compound  case  functional  remark  result
α-cristobalite SiO2(101) with 4.9 single silanols per nm²  band of the bend of OH bonded to Si (mixed with the Si-O stretch of OH bonded to Si; motion of the slab's own bonds; 2 modes per cell) at the reacting site before the step O-H* + HfI4 → O-HfI3* + HI, 1.6 nm² cell  r²SCAN+rVV10  -  share of the named motion in the band 60 %
zinc blende GaN with Sr on 12.5% of the cation sites and Sn on 12.5% of the cation sites  stress-free, one quasi-random Ga36Sr6Sn6N48 cell  DFT (r2SCAN)  not checked against measurements  energy relative to the wurtzite phase 20.5 meV per formula unit
gaseous SBr2  name: sulfur dibromide  binary-encounter-Bethe (BEB) theory on G0W0 levels//ωB97X-D3(BJ)  not checked against measurements  electron-impact ionization rate coefficient (Maxwellian electrons, kT = 2 eV) 4.5e-16 m³/s; electron-impact ionization rate coefficient (Maxwellian electrons, kT = 3 eV) 3.5e-15 m³/s; electron-impact ionization rate coefficient (Maxwellian electrons, kT = 5 eV) 2.1e-14 m³/s; electron-impact ionization rate coefficient (Maxwellian electrons, kT = 10 eV) 1e-13 m³/s
layered hexagonal (held flat) AlN with Sr on 4.17% of the cation sites and Si on 4.17% of the cation sites  stress-free, one quasi-random Al44Sr2Si2N48 cell  DFT (r2SCAN)  not checked against measurements  lattice constant a 3.324 Å; lattice constant c 4.212 Å